Computed values

We ran ωB97X-D3(BJ) on the transition state of the gas-phase addition MoO2(acac)2 + BH3 → MoH(O)(BH2O)(acac)2 (singlet path, step 2 of 2; acac: acetylacetonate) and found that its interatomic distance R(B-H) for the bond cleaved during the reaction is 2.27 Å, its boron-hydrogen bond order from Mayer analysis for the bond that the reaction breaks is 0.03, its Mo–H distance (bond formed in the reaction) is 1.66 Å, its Mayer bond order of the Mo–H bond formed in the reaction is 0.92, its B–O distance (bond formed in the reaction) is 1.35 Å and its Mayer bond order of the B–O bond formed in the reaction is 1.18.

We ran ωB97X-D3(BJ) on the gas-phase ligand exchange BH(CH3)2 + AlH3 → BH2CH3 + AlH2(CH3) and found that its length of the newly formed B–H bond in the first product is 1.20 Å, its Mayer bond index for the B-H bond formed in the first product is 0.98, its Hirshfeld atomic charge of boron in product 1 is 0.18 e, its d(Al–C) of the new bond in the second product is 1.95 Å, its MBO of the newly formed Al–C bond in product 2 is 1.07 and its partial atomic charge of aluminum in the second product (Hirshfeld method) is 0.52 e.